Computed values

SnInCu (R3̄m, no. 166); PET-OMat-S (machine-learned potential); mean atomic volume: 22.2 Å^3/atom